GGA-PBEsol predicts that substitutional Ge on the Al site (Ge(Al)) in 211 MAX phase vanadium aluminum carbide (1 in 8) has a density of states within about 0.4 eV of the Fermi level of 0.542 states/eV per atom.

r²SCAN predicts that the (11-20) surface of ScInS2 (P63/mmc) (5.5 Å film) has an ionization energy of 4.48 eV.

GGA-PBEsol predicts that monoclinic Be6Hg2Mg3ZnTe12 (Cm) has a hole mass (harmonic mean over directions) of 0.423 m_e and an energy of mixing from Be3HgZn2Te6 and Be3HgMg2Te6 in the P3m1 structure of 2.549 meV/atom.

GGA-PBEsol predicts that a neutral Si vacancy (V(Si)) in cubic TaMn2Si (Fm-3m) (32-atom cell, from the pure elements) has a defect formation energy of 5.31 eV.